When Ni$_6$Pr$_{12}$Tl (Im$\bar{3}$) is calculated with r2SCAN meta-GGA, the mass density is 7.22 g cm⁻³, the decomposition energy (negative if stable) is -11 meV per atom and the Fermi-level density of states is 0.86 per eV per atom. When BaThZr5Pb (Cmcm) is calculated with DFT (PBEsol), the mass density is 7.83 g cm⁻³, the decomposition energy (negative if stable) is 79 meV per atom and the Fermi-level density of states is 1.12 per eV per atom. When As$_3$B$_4$P (I$\bar{4}$2m) is calculated with r2SCAN meta-GGA, the mass density is 4.72 g cm⁻³, the decomposition energy (negative if stable) is 26 meV per atom and the atomisation energy per atom is 4.79 eV per atom. We ran r2SCAN+rVV10 on AuBaC$_6$ (Pmm2) and found that its mass density is 6.02 g cm⁻³, its decomposition energy (negative if stable) is 40 meV per atom, its atomisation energy per atom is 6.72 eV per atom and its Fermi-level density of states is 0.23 per eV per atom. We ran r2SCAN+rVV10 on Ga$_3$KLiPt$_3$Zn$_2$ (P4/nmm) and found that its mass density is 9.11 g cm⁻³, its atomisation energy per atom is 3.84 eV per atom and its Fermi-level density of states is 0.323 per eV per atom. When O$_{12}$STe$_3$ (P2$_1$) is calculated with r2SCAN+D4, the mass density is 5.27 g cm⁻³ and the decomposition energy (negative if stable) is 26 meV per atom. When L10 AuPd is calculated with r2SCAN meta-GGA, the mass density is 15.59 g cm⁻³, the decomposition energy (negative if stable) is 16 meV per atom, the atomisation energy per atom is 3.86 eV per atom and the Fermi-level density of states is 0.48 per eV per atom. We ran r2SCAN meta-GGA on Ba$_8$O$_{48}$Ta$_{14}$TcW (C2) and found that its mass density is 6.91 g cm⁻³, its decomposition energy (negative if stable) is 28 meV per atom and its atomisation energy per atom is 7.02 eV per atom. We ran r2SCAN meta-GGA on CuNb$_3$O$_{12}$Th$_2$ (C2/c) and found that its mass density is 7.03 g cm⁻³, its decomposition energy (negative if stable) is 56 meV per atom and its atomisation energy per atom is 6.92 eV per atom. We ran r2SCAN meta-GGA on SmPaO4 (R-3m) and found that its mass density is 9.17 g cm⁻³ and its decomposition energy (negative if stable) is -133 meV per atom. When CrHgO4 (monoclinic) is measured, the density is 6.06 g/cm³ (298 K). We ran r2SCAN+U on CrHgO$_4$ (Pmn2$_1$) and found that its mass density is 5.97 g cm⁻³ and its decomposition energy (negative if stable) is 12 meV per atom. In experiments on Bi2Fe4O9 (Pbam), the density is 6.51 g/cm³ (orthorhombic, ceramic). When mullite-type Bi$_2$Fe$_4$O$_9$ is calculated with r2SCAN meta-GGA, the mass density is 6.41 g cm⁻³, the decomposition energy (negative if stable) is -1 meV per atom and the atomisation energy per atom is 4.81 eV per atom. We ran r2SCAN+rVV10 on Sb2Si2As8Te3Se3 (P1) and found that its mass density is 4.83 g cm⁻³ and its atomisation energy per atom is 3.19 eV per atom. When N$_2$TaTi$_3$ (Cmcm) is calculated with r2SCAN meta-GGA, the mass density is 7.76 g cm⁻³, the decomposition energy (negative if stable) is 64 meV per atom, the atomisation energy per atom is 6.60 eV per atom and the Fermi-level density of states is 0.40 per eV per atom. We ran r2SCAN meta-GGA on LuScC (C2/m) and found that its mass density is 6.71 g cm⁻³, its decomposition energy (negative if stable) is 3 meV per atom, its atomisation energy per atom is 5.85 eV per atom and its Fermi-level density of states is 0.48 per eV per atom. We ran r2SCAN+rVV10 on AlIrCl6 (P2/c) and found that its mass density is 4.07 g cm⁻³, its decomposition energy (negative if stable) is 6 meV per atom and its atomisation energy per atom is 3.69 eV per atom. We ran r2SCAN meta-GGA on PdZnZr (P6$_3$/mmc) and found that its mass density is 8.76 g cm⁻³, its decomposition energy (negative if stable) is -3 meV per atom, its atomisation energy per atom is 4.35 eV per atom and its Fermi-level density of states is 0.64 per eV per atom. When BaCa3Mg8N8 (P-3m1) is calculated with r2SCAN meta-GGA, the mass density is 3.38 g cm⁻³, the decomposition energy (negative if stable) is 52 meV per atom and the atomisation energy per atom is 3.90 eV per atom. Measurements on GeO4Zn2 (R-3) find a density of 4.82 g/cm³ (hexagonal). When phenacite-type GeO$_4$Zn$_2$ is calculated with r2SCAN+rVV10, the mass density is 4.82 g cm⁻³, the decomposition energy (negative if stable) is 38 meV per atom and the atomisation energy per atom is 4.46 eV per atom. We ran r2SCAN meta-GGA on TaO(AsO4) (Pnma) and found that its mass density is 5.05 g cm⁻³, its decomposition energy (negative if stable) is 9 meV per atom and its atomisation energy per atom is 5.79 eV per atom. We ran r2SCAN meta-GGA on N$_{16}$Zr$_{15}$ (Pmma) and found that its mass density is 6.88 g cm⁻³, its decomposition energy (negative if stable) is 31 meV per atom, its atomisation energy per atom is 7.11 eV per atom and its Fermi-level density of states is 0.23 per eV per atom. We ran r2SCAN meta-GGA on AsLiO$_5$Ti (Pnma) and found that its mass density is 3.78 g cm⁻³, its decomposition energy (negative if stable) is -15 meV per atom and its atomisation energy per atom is 5.26 eV per atom. When Mg$_8$Mo$_{16}$NO$_{31}$ (P1) is calculated with r2SCAN+U, the mass density is 5.49 g cm⁻³ and the decomposition energy (negative if stable) is 14 meV per atom. We ran r2SCAN+rVV10 on Bi$_2$CdO$_4$ (P4$_2$/mbc) and found that its mass density is 7.88 g cm⁻³ and its atomisation energy per atom is 3.83 eV per atom. When GaAl7O12 (R-3) is calculated with r2SCAN meta-GGA, the mass density is 4.33 g cm⁻³, the decomposition energy (negative if stable) is 8 meV per atom and the atomisation energy per atom is 6.25 eV per atom. When AlSbTeZn (R3m) is calculated with r2SCAN meta-GGA, the mass density is 4.88 g cm⁻³, the decomposition energy (negative if stable) is 9 meV per atom and the atomisation energy per atom is 2.88 eV per atom. When La$_2$Mo$_2$O$_7$ (Pnnm) is calculated with r2SCAN+U, the mass density is 6.56 g cm⁻³ and the decomposition energy (negative if stable) is 67 meV per atom. We ran r2SCAN meta-GGA on CsSe$_6$Zr$_3$ (Cm) and found that its mass density is 4.32 g cm⁻³, its decomposition energy (negative if stable) is -9 meV per atom, its atomisation energy per atom is 4.95 eV per atom and its Fermi-level density of states is 0.38 per eV per atom. When Ba$_7$Ca$_8$O$_{16}$Sn (Pmc2$_1$) is calculated with r2SCAN0, the mass density is 4.93 g cm⁻³ and the decomposition energy (negative if stable) is 118 meV per atom. When WSeS (Pnnm) is calculated with r2SCAN meta-GGA, the mass density is 7.98 g cm⁻³, the decomposition energy (negative if stable) is -1 meV per atom and the atomisation energy per atom is 5.24 eV per atom. We ran B3LYP on Sr15CaCu32O32 (P-4m2) and found that its mass density is 5.27 g cm⁻³. We ran r2SCAN meta-GGA on TlZnZr (P6$_3$/mmc) and found that its mass density is 10.05 g cm⁻³, its atomisation energy per atom is 3.20 eV per atom and its Fermi-level density of states is 0.322 per eV per atom.